rhombohedral AuCu₂Sn₄ (R3̄m, #166), (101̄1) facet, d_slab = 11.2 Å / DFT (PBEsol) / DOS near E_F (about ±0.2 eV) 0.445 states/eV per atom
monoclinic Pb₆S₅ (C2/m, #12), (1 1 0) facet, d_slab = 11.8 Å / DFT (PBEsol) / DOS near E_F (about ±0.2 eV) 0.264 states/eV per atom
orthorhombic Ca₂In₃ (Fdd2, #43), (1 0 0) facet, d_slab = 10.8 Å / HSE06 hybrid DFT / DOS near E_F (about ±0.2 eV) 0.523 states/eV per atom
tetragonal LaMg₅Sr₄ (P4/mmm, #123), (1 1 0) facet, d_slab = 11.5 Å / HSE06 hybrid DFT / DOS near E_F (about ±0.2 eV) 0.883 states/eV per atom